Relaxed structures from a DFT study of an As vacancy near the interface of Al2O3 on As-terminated In0.5Ga0.5As(001)

They can include metastable forms and reference structures, such as a clean host or a free molecule. Learned potentials proposed many of the starting structures, and made any amorphous part.

A periodic cell (Al58As55Ga24H4In24O81, charge -3), relaxed in HSE06:
246
Lattice="11.849 0 0 0 11.7451 0 -0.5169 -0.4714 31.2563" pbc="T T T"
As 0.971 0.702 0.224
As 7.963 2.052 0.223
As 4.165 4.641 0.164
As 8.147 7.698 0.265
As 10.667 4.753 0.381
H 5.272 5.66 0.383
As 0.671 6.433 0.499
As 3.49 9.291 0.619
As 9.632 9.642 0.653
In -0.024 2.696 1.592
In 5.803 8.661 1.584
Ga 2.677 11.406 1.623
In 5.742 2.86 1.714
Ga 8.552 11.694 1.758
Ga 2.654 5.635 1.887
Ga 9.029 5.859 1.855
In 11.706 8.535 1.921
As 4.142 1.216 3.043
As 10.117 1.313 3.12
As 7.409 4.348 3.12
As 4.221 7.098 3.174
As 7.286 10.107 3.212
As 1.457 4.048 3.301
As 1.425 10.057 3.318
As 10.163 7.188 3.529
Ga 8.723 2.754 4.613
Ga 2.881 2.651 4.722
In 5.745 5.644 4.736
Ga 2.844 8.541 4.699
In 11.622 11.546 4.709
In 5.689 11.564 4.7
In -0.079 5.564 4.821
Ga 8.677 8.664 4.805
As 7.345 1.291 6.099
As 1.46 1.206 6.159
As 4.204 4.13 6.205
As 10.087 4.13 6.178
As 1.5 7.101 6.213
As 7.314 7.148 6.207
As 4.188 9.998 6.173
As 10.077 10.094 6.225
Ga 8.728 5.654 7.641
Ga 2.819 11.455 7.64
Ga 8.692 11.574 7.642
In -0.113 2.699 7.68
In 5.796 2.691 7.721
Ga 2.84 5.627 7.712
In 11.702 8.571 7.677
In 5.734 8.551 7.786
As 4.182 1.15 9.09
As 10.098 1.237 9.09
As 7.4 4.208 9.117
As 10.091 7.11 9.131
As 1.463 10.017 9.142
As 7.354 10.111 9.13
As 1.477 4.16 9.16
As 4.23 6.977 9.255
Ga 2.906 2.655 10.623
Ga 8.712 2.681 10.591
In -0.158 5.63 10.633
Ga 2.832 8.516 10.64
Ga 8.718 8.637 10.608
In 11.659 11.491 10.576
In 5.863 -0.125 10.707
In 5.781 5.403 10.852
As 1.316 1.31 11.979
As 7.306 7.19 12.024
As 4.185 10.068 12.036
As 10.055 4.185 12.081
As 1.448 7.056 12.127
As 10.081 10.099 12.075
As 7.212 1.582 12.174
In 4.337 3.726 12.6
Ga 2.792 -0.091 13.367
Ga 8.694 0.033 13.384
Ga 8.595 5.672 13.488
In -0.152 8.608 13.543
In -0.159 2.788 13.612
In 5.721 8.596 13.611
Ga 2.744 5.527 13.728
As 4.173 1.565 14.552
As 7.401 10.281 14.834
As 7.122 4.253 14.875
As 9.945 7.151 14.906
As 1.444 10.249 14.854
As 10.104 1.324 15.107
As 3.984 7.16 15.088
As 1.276 4.235 15.307
In 5.623 -0.016 16.14
Ga 8.614 2.967 16.295
Ga 8.77 8.834 16.316
Ga 2.783 2.488 16.384
Ga 2.856 8.933 16.392
In 5.665 5.729 16.525
In -0.102 -0.204 16.584
In 11.445 5.823 16.566
As 6.575 8.066 17.527
As 0.718 8.022 17.553
H 8.411 0.334 17.657
As 7.33 1.396 17.69
As 2.128 0.561 17.789
As 4.554 3.491 17.823
As 4.759 9.82 17.848
As 10.625 9.524 17.931
As 9.938 4.533 18.302
H 0.997 7.728 19.017
Al 2.97 4.018 19.419
O 9.569 -0.185 19.756
O 1.382 4.725 19.769
O 6.884 5.948 19.848
Al -0.194 3.797 19.863
Al 6.912 7.885 19.906
O -0.009 2.002 19.961
Al 8.643 5.753 19.984
Al 1.574 1.087 20.071
Al 7.475 1.778 20.097
O 6.927 9.636 20.243
O 4.459 0.445 20.35
O 8.764 7.528 20.426
Al 10.394 1.099 20.483
O 9.123 2.369 20.531
Al 8.29 10.719 20.511
Al 5.55 10.861 20.484
Al 4.521 2.1 20.593
O 3.804 5.216 20.565
O 2.701 2.572 20.697
O 6.16 2.862 20.677
O 7.072 0.219 20.86
Al 5.469 5.783 20.871
Al 2.12 5.886 21.048
O 5.432 7.543 21.089
O 1.11 -0.075 21.285
O 2.612 7.568 21.41
O 11.16 3.864 21.622
O 8.756 4.997 21.623
O 0.378 6.418 21.625
Al 9.818 8.306 21.665
O -0.324 8.926 21.849
O 9.123 9.941 21.88
Al 9.329 3.354 22.018
Al 4.132 8.364 21.987
O 4.697 10.082 21.964
O 10.493 0.792 22.276
O 4.443 2.72 22.442
Al 6.191 3.355 22.429
O 6.246 5.165 22.409
Al 1.063 7.889 22.389
Al 0.633 10.437 22.356
O 1.997 4.8 22.503
Al 2.718 3.205 22.598
Al 0.202 5.005 22.635
O 7.805 2.596 22.671
Al 7.928 5.933 22.915
O 9.268 7.213 22.994
O 1.906 9.437 23.033
Al 9.741 10.948 23.182
Al 11.433 1.911 23.296
O 1.261 2.47 23.269
Al 4.791 11.025 23.517
O 5.891 0.781 23.747
O 10.102 3.029 23.685
O 4.095 7.761 23.701
O 11.397 10.769 23.81
O 8.462 0.062 24.01
Al 7.462 1.524 24.018
O 3.535 0.554 24.084
O 1.235 7.334 24.088
O 7.082 7.075 24.243
O 6.118 3.182 24.303
O -0.398 5.199 24.322
O 6.119 10.039 24.329
Al 4.632 1.988 24.393
O 8.322 4.898 24.39
Al 2.578 8.607 24.541
O 9.041 9.465 24.531
O 3.237 3.317 24.586
Al 8.802 7.748 24.629
Al 5.379 7.208 24.762
O 3.762 10.009 24.817
Al 9.961 4.321 24.895
Al 7.7 10.47 24.919
O 0.009 1.437 24.964
Al 6.673 4.668 25.075
Al 1.569 2.428 25.154
O 5.102 5.506 25.247
Al 0.828 6.114 25.31
Al -0.112 -0.235 25.371
Al 3.029 -0.26 25.636
O 7.899 1.697 25.808
Al 3.591 4.627 25.777
O 2.485 5.929 25.928
Al 5.309 9.876 25.947
O 1.362 10.77 25.916
O 9.582 7.011 25.961
O 4.942 2.001 26.238
O 1.016 3.708 26.208
O 2.467 1.329 26.256
O 5.316 8.119 26.29
O 2.244 8.468 26.302
O 9.867 3.483 26.447
O 10.356 0.098 26.472
Al 9.524 1.702 26.596
O 7.1 10.264 26.559
Al 6.55 2.371 26.745
O 6.818 4.132 26.727
O 0.313 6.74 26.892
O 4.414 11.132 26.851
Al 10.604 7.574 27.241
O 11.16 9.276 27.262
Al 1.153 9.584 27.324
O 3.509 3.876 27.431
Al 3.511 2.054 27.508
Al 2.159 7.01 27.457
Al 1.135 3.677 27.945
Al 5.213 7.641 28.023
Al 10.647 10.857 27.968
O 3.844 6.548 28.235
Al 7.701 10.036 28.217
Al 9.707 3.728 28.31
Al 6.77 4.877 28.322
O 9.383 1.956 28.364
O 6.902 2.05 28.409
O 6.598 6.61 28.401
O 8.415 8.486 28.368
O 0.487 11.151 28.359
O 1.865 2.144 28.596
O -0.471 4.118 28.649
O 1.796 8.475 28.639
Al 4.762 11.236 28.612
O 8.476 4.94 28.737
O 1.697 5.312 28.682
O 9.056 11.136 28.674
O 10.364 6.773 28.827
O 4.72 9.178 28.759
O 4.467 1.356 28.871
Al 3.63 4.906 28.956
O 6.557 11.188 28.97
Al 8.455 6.883 29.097
Al 7.996 0.821 29.186
O 5.441 4.124 29.184
O 3.001 11.052 29.178
Al 1.576 0.473 29.346
Al -0.068 5.734 29.344
Al 3.084 9.288 29.578
Al 5.672 2.38 29.692
H 9.55 9.382 30.483

A periodic cell (Al58As55Ga24H4In24O81, net moment 1 μB), relaxed in HSE06:
246
Lattice="11.849 0 0 0 11.7451 0 -0.5169 -0.4714 31.2563" pbc="T T T"
As 0.951 0.706 0.229
As 7.957 2.047 0.248
As 4.142 4.653 0.194
As 8.131 7.707 0.275
As 10.647 4.771 0.395
H 5.245 5.675 0.417
As 0.651 6.443 0.503
As 3.471 9.299 0.631
As 9.607 9.653 0.664
In 11.809 2.709 1.576
In 5.793 8.676 1.561
Ga 2.663 11.42 1.612
In 5.716 2.871 1.697
Ga 8.526 11.705 1.759
Ga 2.619 5.654 1.896
Ga 9.01 5.878 1.862
In 11.69 8.549 1.907
As 4.122 1.228 3.05
As 10.094 1.337 3.115
As 7.378 4.36 3.111
As 4.191 7.128 3.168
As 7.255 10.117 3.218
As 1.412 4.067 3.314
As 1.404 10.075 3.307
As 10.14 7.217 3.532
Ga 8.69 2.778 4.58
Ga 2.854 2.671 4.691
In 5.709 5.659 4.696
Ga 2.82 8.569 4.677
In 5.657 11.563 4.693
In 11.594 11.561 4.669
In 11.723 5.587 4.817
Ga 8.647 8.688 4.786
As 1.431 1.222 6.131
As 7.327 1.302 6.079
As 4.172 4.157 6.184
As 10.011 4.17 6.182
As 1.472 7.133 6.196
As 7.271 7.161 6.182
As 4.159 10.003 6.199
As 10.053 10.121 6.207
In 5.786 2.721 7.646
In 11.682 2.711 7.591
Ga 8.649 5.694 7.635
In 11.674 8.604 7.631
Ga 2.778 11.491 7.609
Ga 8.67 11.595 7.601
Ga 2.809 5.659 7.654
In 5.703 8.519 7.775
As 4.155 1.228 9.053
As 10.081 1.265 9.06
As 1.392 4.222 9.068
As 7.289 4.247 9.143
As 10.04 7.162 9.093
As 1.434 10.05 9.119
As 7.323 10.119 9.086
As 4.189 6.932 9.291
Ga 2.859 2.795 10.485
Ga 8.721 2.76 10.48
In 11.591 5.629 10.537
In -0.163 11.573 10.544
In 5.772 -0.155 10.581
Ga 2.832 8.571 10.567
Ga 8.666 8.655 10.564
In 5.593 5.274 10.959
As 1.388 1.416 11.947
As 7.326 1.431 12.002
As 10.018 4.202 12.048
As 1.313 7.162 11.988
As 7.239 7.155 11.961
As 4.174 10.079 12.001
As 10.048 10.171 12.02
In 5.699 3.217 13.146
Ga 2.801 -0.07 13.288
Ga 8.634 5.763 13.416
Ga 8.744 0.022 13.46
In -0.192 2.803 13.54
In -0.213 8.719 13.515
In 5.785 8.667 13.53
Ga 2.326 6.014 13.85
As 4.18 1.492 14.6
As 1.443 10.305 14.795
As 9.958 7.198 14.878
As 7.4 10.309 14.859
As 7.273 4.441 15.006
As 4.049 7.208 14.988
As 10.125 1.373 15.12
As 1.278 4.258 15.196
In 5.619 -0.041 16.222
Ga 8.773 8.846 16.311
Ga 2.853 8.97 16.307
Ga 2.835 2.579 16.37
Ga 8.662 2.957 16.411
In 11.451 5.862 16.542
In -0.076 -0.179 16.579
In 5.558 5.757 16.587
As 0.744 8.047 17.497
As 6.562 8.06 17.498
H 8.4 0.346 17.694
As 2.15 0.633 17.736
As 7.31 1.402 17.742
As 4.581 3.563 17.754
As 4.711 9.762 17.804
As 10.647 9.541 17.906
As 9.97 4.523 18.262
H 1.06 7.764 18.951
Al 3.015 3.982 19.44
O 9.591 -0.19 19.732
O 1.415 4.694 19.752
O 6.881 5.944 19.815
O 0.005 1.989 19.944
Al -0.159 3.778 19.864
Al 6.914 7.883 19.898
Al 8.636 5.749 19.98
Al 1.584 1.083 20.054
Al 7.47 1.776 20.177
O 6.941 9.651 20.192
O 4.508 0.383 20.324
O 8.775 7.524 20.393
Al 10.407 1.089 20.492
O 9.135 2.372 20.516
Al 8.33 10.71 20.509
O 2.755 2.525 20.638
O 3.829 5.194 20.558
Al 5.623 10.857 20.612
O 6.101 2.821 20.704
Al 4.504 1.993 20.766
O 7.12 0.203 20.93
Al 5.481 5.783 20.871
Al 2.139 5.866 21.046
O 5.45 7.548 21.076
O 1.136 -0.105 21.241
O 2.639 7.546 21.403
O 11.158 3.887 21.592
O 8.748 4.991 21.605
O 0.4 6.409 21.602
Al 9.838 8.282 21.657
O -0.306 8.912 21.836
O 9.141 9.915 21.865
Al 9.342 3.353 22.015
Al 4.145 8.348 22.009
O 4.739 10.065 22.009
O 10.511 0.779 22.269
Al 0.652 10.428 22.346
O 6.248 5.157 22.395
Al 1.085 7.878 22.382
O 4.421 2.685 22.495
Al 6.187 3.356 22.456
O 2 4.788 22.501
O 7.803 2.581 22.644
Al 0.2 5.008 22.632
Al 2.725 3.227 22.748
Al 7.929 5.922 22.925
O 9.276 7.198 22.98
O 1.933 9.424 23.019
Al 9.74 10.882 23.214
Al 11.424 1.877 23.328
O 1.253 2.449 23.301
Al 4.802 11.001 23.575
O 5.9 0.771 23.742
O 10.112 3.029 23.671
O 4.11 7.742 23.71
O 11.417 10.759 23.803
O 8.477 0.052 24.009
Al 7.477 1.511 24.015
O 3.549 0.533 24.115
O 1.243 7.324 24.08
O 7.093 7.074 24.231
O 6.126 3.173 24.306
O -0.391 5.192 24.32
Al 4.648 1.959 24.436
O 8.322 4.879 24.389
O 6.138 10.035 24.367
O 9.054 9.466 24.508
O 3.235 3.313 24.612
Al 8.812 7.744 24.619
Al 2.585 8.593 24.551
Al 5.394 7.196 24.779
O 3.773 9.986 24.84
Al 9.969 4.312 24.902
O -0.013 1.414 24.997
Al 7.718 10.474 24.951
Al 6.685 4.646 25.107
Al 1.542 2.399 25.205
O 5.117 5.492 25.26
Al 0.827 6.117 25.316
Al -0.117 -0.268 25.388
Al 3.033 -0.284 25.666
O 7.902 1.68 25.809
Al 3.602 4.625 25.809
O 2.481 5.913 25.934
O 9.588 7.007 25.949
O 1.366 10.751 25.925
Al 5.328 9.856 25.985
O 1.002 3.686 26.239
O 2.474 1.311 26.277
O 4.952 1.986 26.257
O 5.332 8.099 26.309
O 2.239 8.448 26.307
O 9.867 3.466 26.447
O 10.341 0.061 26.479
Al 9.531 1.68 26.603
O 7.124 10.252 26.586
Al 6.563 2.344 26.77
O 6.823 4.107 26.752
O 0.31 6.725 26.903
O 4.425 11.117 26.871
Al 10.598 7.562 27.246
O 11.159 9.261 27.266
Al 1.15 9.564 27.335
O 3.519 3.862 27.448
Al 3.51 2.042 27.535
Al 2.158 6.995 27.468
Al 1.123 3.659 27.974
Al 5.216 7.621 28.044
Al 10.646 10.838 27.985
O 3.843 6.529 28.245
Al 7.708 10.019 28.249
Al 9.703 3.712 28.311
O 9.385 1.939 28.369
O 6.909 2.031 28.433
Al 6.766 4.854 28.35
O 6.598 6.588 28.424
O 8.419 8.466 28.381
O 0.488 11.134 28.367
O 1.869 2.13 28.615
O 1.795 8.456 28.647
Al 4.766 11.221 28.636
O 11.368 4.104 28.673
O 1.694 5.294 28.7
O 9.064 11.119 28.707
O 8.474 4.92 28.755
O 10.357 6.757 28.831
O 4.72 9.161 28.776
O 4.469 1.339 28.89
Al 3.625 4.892 28.974
O 6.562 11.173 28.996
Al 8.453 6.862 29.103
Al 8.004 0.803 29.204
O 5.436 4.103 29.216
O 3.001 11.039 29.192
Al -0.073 5.728 29.344
Al 1.574 0.457 29.354
Al 3.079 9.275 29.584
Al 5.675 2.359 29.705
H 9.511 9.401 30.493

A periodic cell (Al116As111Ga48H8In48O162, charge +3), relaxed in HSE06:
493
Lattice="11.849 11.7451 0 -11.849 11.7451 0 -0.5169 -0.4714 31.2563" pbc="T T T"
As 4.156 4.727 0.209
As -10.929 12.457 0.222
As 0.928 12.456 0.223
As 7.952 13.8 0.249
As 4.154 16.461 0.199
As -3.725 7.726 0.275
As -3.89 13.8 0.254
As -3.729 19.47 0.271
As -1.211 4.829 0.399
H 5.255 5.761 0.408
As -1.209 16.564 0.393
H 5.252 17.496 0.398
As 0.658 6.489 0.488
As 0.658 18.227 0.482
As -8.389 9.338 0.633
As 3.457 9.343 0.632
As -2.245 9.68 0.641
As 9.598 9.679 0.641
In -0.057 2.742 1.535
In -6.053 8.711 1.521
In 5.795 8.718 1.513
In -0.048 14.485 1.539
Ga -9.194 11.462 1.592
Ga 2.665 11.471 1.601
In -6.123 14.684 1.642
In 5.725 14.683 1.648
Ga -3.322 11.732 1.74
Ga 8.518 11.734 1.736
Ga 2.617 5.716 1.887
Ga -2.845 5.922 1.874
In -0.145 8.603 1.86
Ga 2.621 17.452 1.88
Ga -2.843 17.664 1.863
In -0.152 20.339 1.855
As -7.727 13.053 2.986
As 4.123 13.056 3.003
As -4.478 4.398 3.104
As -1.759 13.121 3.099
As 10.078 13.127 3.093
As -4.469 16.136 3.099
As 4.182 7.2 3.157
As -4.603 10.156 3.192
As 7.237 10.16 3.193
As 4.186 18.929 3.152
As 1.407 4.104 3.27
As 1.394 10.123 3.29
As 1.419 15.841 3.271
As 1.388 21.86 3.281
As -1.701 7.294 3.504
As -1.708 19.029 3.503
In 5.721 5.727 4.64
In -0.26 11.608 4.645
In 11.571 11.596 4.623
In -6.193 11.655 4.601
In 5.656 11.656 4.62
Ga -9.015 14.443 4.634
Ga -3.157 14.562 4.559
Ga 8.674 14.559 4.559
Ga 2.794 20.355 4.643
In -0.132 5.636 4.737
Ga 2.801 8.628 4.659
Ga 8.644 8.75 4.744
Ga 2.853 14.46 4.664
In -0.117 17.383 4.728
In 5.707 17.46 4.665
Ga -3.202 8.747 4.757
As -1.846 4.246 6.124
As 4.171 4.2 6.105
As -4.57 7.215 6.146
As -7.713 10.124 6.092
As 4.116 10.15 6.132
As -10.444 13.013 6.093
As 1.425 13.015 6.111
As -4.525 13.078 6.06
As 7.309 13.092 6.073
As -1.797 15.961 6.125
As 4.17 15.953 6.146
As -4.571 18.955 6.147
As 1.442 7.17 6.158
As -1.806 10.182 6.194
As 10.032 10.18 6.187
As 1.447 18.91 6.153
In -0.232 2.745 7.51
Ga 2.8 5.665 7.533
Ga -9.12 11.511 7.546
Ga -3.127 17.499 7.541
Ga -3.192 5.747 7.595
In -6.137 8.689 7.615
In -0.189 8.653 7.593
In 5.71 8.702 7.607
Ga -3.176 11.65 7.599
Ga 2.764 11.584 7.629
Ga 8.656 11.645 7.587
In -6.101 14.51 7.56
In -0.153 14.514 7.567
In 5.755 14.517 7.619
Ga 2.793 17.437 7.589
In -0.193 20.391 7.571
As 1.343 4.286 9.011
As -7.679 12.976 9.011
As -4.462 15.953 9.024
As -4.542 4.287 9.085
As -1.815 7.214 9.071
As 4.081 7.155 9.075
As -10.459 10.105 9.083
As 1.403 10.104 9.096
As -4.524 10.169 9.068
As 7.316 10.164 9.079
As -1.765 13.072 9.051
As 4.141 13.059 9.09
As 10.048 13.079 9.055
As 1.411 15.995 9.055
As -1.802 18.947 9.073
As 4.132 18.922 9.05
Ga 2.422 2.453 10.132
In 6.059 6.026 10.243
Ga -3.164 2.808 10.501
In -0.303 5.678 10.541
Ga 8.727 8.739 10.538
In -0.18 11.614 10.539
In 11.624 11.589 10.51
Ga -3.054 14.562 10.529
Ga 2.78 14.552 10.535
In -0.204 17.451 10.507
Ga 2.755 20.34 10.52
Ga -3.177 8.7 10.556
Ga 2.777 8.661 10.574
In -6.11 11.561 10.594
In 5.754 11.629 10.572
In 5.688 17.481 10.563
As 1.356 1.387 12.007
As -1.837 4.219 12.042
As -4.569 7.228 12.003
As 1.319 7.161 11.97
As -7.672 10.023 11.976
As 4.176 10.094 11.989
As -1.777 10.173 12.019
As -4.451 13.109 11.962
As 1.379 13.128 11.991
As 7.347 13.146 12.014
As -1.728 15.957 12.043
As 1.363 18.898 11.993
As 10.078 10.177 12.055
As 4.124 15.992 12.052
As -4.499 19.007 12.072
Ga -9.042 11.562 13.264
Ga 2.78 11.613 13.327
Ga -3.236 5.726 13.428
Ga -3.125 17.436 13.411
In -0.234 8.682 13.512
Ga -3.06 11.708 13.505
Ga 8.74 11.739 13.484
In 5.784 14.591 13.548
Ga 2.674 17.411 13.487
In -0.172 20.398 13.478
In -0.248 2.827 13.58
In -6.1 8.642 13.603
In 5.732 8.715 13.576
In -0.147 14.531 13.619
Ga 2.267 6.038 13.882
In -5.689 14.312 13.878
As -7.762 13.068 14.748
As -10.434 10.269 14.786
As 1.401 10.251 14.808
As 4.145 13.004 14.8
As -1.92 7.177 14.873
As -4.476 10.303 14.893
As 7.395 10.286 14.903
As -1.856 18.904 14.869
As 3.998 18.882 14.919
As 4.036 7.184 14.977
As -1.74 1.351 15.14
As -4.563 4.422 15.062
As 1.395 15.993 15.146
As -4.464 16.219 15.13
As 1.26 4.251 15.208
As -1.718 13.103 15.158
Ga -9.007 8.885 16.248
Ga -3.11 8.81 16.328
Ga 8.782 8.789 16.3
Ga 2.821 8.939 16.331
In -6.249 11.598 16.381
In 5.622 11.575 16.398
Ga 2.791 14.274 16.431
Ga -3.175 2.942 16.483
Ga -9.072 14.319 16.456
In -0.302 17.546 16.483
In 5.497 5.741 16.62
In -0.438 5.846 16.558
In -11.948 11.526 16.582
In -0.095 11.525 16.618
Ga -3.082 14.696 16.572
In 5.486 17.486 16.57
As -5.301 7.997 17.508
As 0.713 8.018 17.513
As 6.573 7.996 17.506
As 0.742 19.759 17.471
H -3.454 12.074 17.744
As -9.734 12.323 17.733
As -7.263 15.293 17.737
As 4.579 15.285 17.745
As -7.189 9.623 17.828
H 8.433 12.085 17.75
As 2.125 12.298 17.767
As -4.539 13.134 17.796
As 7.32 13.116 17.795
As -1.237 9.499 17.921
As 4.682 9.611 17.871
As -1.209 21.235 17.894
As -1.882 4.493 18.282
As -1.831 16.284 18.262
H 1.076 19.486 18.921
H 1.025 7.728 18.965
Al 3.029 3.957 19.448
Al 3.027 15.704 19.447
O -2.243 11.533 19.735
O 9.625 11.521 19.741
O 1.426 4.672 19.753
O -4.973 5.926 19.824
O 1.424 16.418 19.757
O -4.968 17.664 19.82
O 0.01 1.972 19.946
Al -0.144 3.757 19.882
Al -4.935 7.866 19.913
Al 6.921 7.864 19.914
Al -0.14 15.5 19.884
Al -3.223 5.731 19.993
Al -10.27 12.801 20.046
O 0.004 13.716 19.95
Al -3.216 17.475 19.988
Al 1.576 12.8 20.064
O -4.902 9.642 20.182
O 6.955 9.64 20.178
Al -4.385 13.505 20.247
Al 7.473 13.505 20.238
O -7.3 12.086 20.316
O 4.557 12.097 20.31
O -3.074 7.505 20.398
O -3.07 19.248 20.396
Al -1.43 1.067 20.507
O -2.702 2.351 20.527
Al -3.5 10.687 20.516
Al 8.356 10.686 20.516
Al -1.44 12.816 20.505
O -2.711 14.104 20.522
O -9.072 14.212 20.535
O 3.835 5.174 20.556
O 2.767 14.225 20.581
O 3.832 16.92 20.563
Al -6.188 10.839 20.681
Al 5.663 10.842 20.668
O -5.782 14.533 20.725
O 6.086 14.54 20.72
Al -7.367 13.682 20.807
Al 4.494 13.699 20.784
Al -6.372 5.77 20.883
Al 5.482 5.768 20.881
Al 2.146 5.848 21.047
O -4.698 11.921 20.988
O 7.156 11.921 20.98
O -6.396 7.538 21.087
O 5.461 7.535 21.086
Al 2.144 17.592 21.051
O -10.709 11.622 21.243
O 1.132 11.628 21.263
O 2.647 7.527 21.406
O 2.643 19.272 21.408
O -0.684 3.873 21.602
O -3.101 4.972 21.611
O 0.406 6.392 21.599
O -0.69 15.619 21.6
O -3.103 16.718 21.607
O 0.402 18.137 21.602
Al -2.003 8.257 21.666
Al -2.001 20.001 21.666
O -0.301 8.891 21.841
O -0.3 20.638 21.837
O -2.702 9.888 21.872
O 9.147 9.885 21.875
Al -2.503 3.337 22.025
Al -7.707 8.333 22.023
Al 4.148 8.334 22.019
O -7.1 10.046 22.039
O 4.753 10.047 22.031
Al -2.507 15.084 22.023
O -1.328 0.766 22.282
O -1.343 12.511 22.28
O -5.604 5.141 22.402
Al 1.092 7.861 22.385
Al -11.193 10.411 22.351
Al 0.652 10.408 22.36
O -5.607 16.884 22.401
Al 1.09 19.606 22.387
O 2.004 4.782 22.513
O -7.47 14.415 22.51
O 4.398 14.412 22.502
Al -5.684 15.085 22.47
Al 6.174 15.086 22.466
O 2.001 16.521 22.511
Al 0.2 5.003 22.642
O -4.061 14.307 22.633
O 7.796 14.307 22.636
Al 0.2 16.744 22.642
Al 2.728 14.979 22.821
Al 2.731 3.257 22.874
Al -3.923 5.905 22.932
Al -3.923 17.649 22.931
O -2.573 7.177 22.986
O -9.909 9.407 23.021
O 1.94 9.406 23.021
O -2.572 18.921 22.985
Al -2.113 10.855 23.227
Al 9.74 10.852 23.228
Al -0.425 1.867 23.345
O 1.254 2.448 23.343
Al -0.429 13.608 23.34
O 1.25 14.186 23.325
Al -7.053 10.985 23.603
Al 4.8 10.985 23.596
O -1.741 3.018 23.68
O -7.742 7.728 23.722
O 4.11 7.729 23.719
O -5.955 12.508 23.74
O 5.898 12.504 23.743
O -1.746 14.761 23.677
O -0.435 10.739 23.811
O -0.43 22.48 23.809
O -3.375 11.778 24.015
O 8.479 11.778 24.012
Al -4.371 13.236 24.011
Al 7.48 13.236 24.012
O 1.242 7.309 24.084
O -8.301 12.266 24.141
O 3.549 12.265 24.13
O 1.238 19.055 24.087
O -4.758 7.06 24.236
O 7.092 7.059 24.234
O -0.391 5.18 24.33
O -5.736 14.908 24.312
O 6.119 14.906 24.31
O -0.394 16.923 24.327
O -3.531 4.863 24.391
O -5.713 10.028 24.388
O 6.138 10.022 24.382
O -3.533 16.605 24.39
O -2.798 9.45 24.516
O 9.053 9.449 24.518
Al -7.199 13.682 24.465
Al 4.649 13.685 24.451
Al -3.041 7.727 24.623
Al -9.267 8.577 24.56
Al 2.585 8.579 24.558
O 3.237 15.05 24.636
Al -3.04 19.473 24.622
O 3.242 3.31 24.661
Al -6.455 7.188 24.79
Al 5.397 7.192 24.789
Al -1.884 4.305 24.909
O -8.08 9.971 24.858
O 3.771 9.972 24.853
Al -1.885 16.049 24.907
O -0.029 1.393 25.015
Al -4.129 10.461 24.969
Al 7.719 10.461 24.964
O -0.028 13.145 25.011
Al -5.169 4.636 25.108
Al -5.169 16.382 25.112
Al 1.523 14.127 25.23
Al 1.515 2.374 25.25
O 5.117 5.488 25.274
Al 0.819 6.114 25.328
O 5.115 17.229 25.268
Al 0.821 17.851 25.327
Al -11.977 11.451 25.396
Al -0.126 11.459 25.396
Al -8.821 11.444 25.687
Al 3.029 11.447 25.678
Al 3.611 4.63 25.843
O -3.946 13.418 25.805
O 7.904 13.416 25.805
Al 3.605 16.367 25.824
O 2.47 5.899 25.95
O -10.489 10.739 25.936
O 1.361 10.741 25.932
O 2.475 17.646 25.944
O -2.262 6.988 25.952
Al -6.52 9.846 26.004
Al 5.329 9.849 25.999
O -2.264 18.73 25.951
O 0.985 3.666 26.27
O -6.514 8.089 26.321
O 5.335 8.092 26.32
O 2.23 8.435 26.311
O -9.38 13.04 26.302
O 2.468 13.044 26.29
O -6.895 13.714 26.276
O 4.952 13.717 26.267
O 0.991 15.419 26.254
O 2.229 20.179 26.314
O -1.985 15.202 26.45
O -1.984 3.456 26.451
O -1.521 11.789 26.483
O 10.327 11.785 26.483
Al -2.317 1.667 26.601
O -4.727 10.248 26.603
O 7.12 10.251 26.598
Al -2.316 13.415 26.6
Al -5.281 14.079 26.769
Al 6.566 14.08 26.763
O -5.031 15.841 26.757
O 6.82 15.843 26.753
O 0.303 6.711 26.923
O -7.424 11.107 26.886
O 4.423 11.109 26.881
O 0.303 18.452 26.921
Al -1.261 7.556 27.249
Al -1.259 19.298 27.244
O -0.697 9.252 27.267
Al 1.142 9.553 27.337
O -0.697 20.995 27.265
Al 1.141 21.294 27.34
O 3.525 3.853 27.468
Al 2.156 6.989 27.475
Al 3.508 13.779 27.54
O 3.522 15.598 27.456
Al 2.159 18.73 27.474
Al -8.34 13.779 27.552
Al 1.112 3.647 28.001
Al -1.21 10.826 27.989
Al 10.637 10.824 27.99
Al 1.116 15.395 27.987
Al -6.632 7.614 28.053
Al 5.215 7.615 28.052
O 3.841 6.524 28.248
O 3.843 18.268 28.248
Al -2.151 3.705 28.304
Al -4.145 10.013 28.264
Al 7.701 10.015 28.26
Al -2.149 15.451 28.305
O -2.465 1.929 28.37
Al -5.086 4.843 28.351
O -5.252 6.577 28.435
O 6.595 6.577 28.433
O -3.437 8.459 28.387
O 8.407 8.461 28.384
O -11.372 11.12 28.376
O 0.479 11.124 28.373
O -2.464 13.675 28.369
O -4.936 13.768 28.433
O 6.91 13.769 28.428
Al -5.087 16.588 28.355
O 1.868 2.124 28.636
Al -7.084 11.215 28.649
Al 4.764 11.218 28.643
O 1.866 13.871 28.625
O -0.491 4.1 28.692
O 1.693 5.282 28.715
O 1.79 8.449 28.652
O -2.787 11.111 28.721
O 9.06 11.111 28.72
O -0.488 15.847 28.682
O 1.696 17.029 28.705
O 1.79 20.19 28.654
O -3.379 4.909 28.759
O -1.505 6.754 28.834
O -7.13 9.153 28.788
O 4.717 9.154 28.786
O -3.379 16.656 28.758
O -1.506 18.501 28.83
O -7.382 13.077 28.908
O 4.465 13.079 28.899
Al 3.621 4.892 28.982
O -5.288 11.171 29.014
O 6.559 11.172 29.01
Al 3.623 16.634 28.972
Al -3.404 6.851 29.096
Al -3.405 18.598 29.092
O -8.856 11.036 29.193
O 2.993 11.038 29.191
Al -3.84 12.545 29.2
Al 8.006 12.545 29.197
O -6.413 15.838 29.229
O 5.434 15.838 29.22
Al -0.077 5.736 29.326
Al -10.285 12.193 29.35
Al 1.566 12.197 29.346
Al -0.073 17.483 29.317
Al -8.777 9.273 29.579
Al 3.072 9.277 29.578
Al -6.168 14.096 29.696
Al 5.677 14.096 29.69
H -2.368 9.426 30.464
H -2.375 21.173 30.464
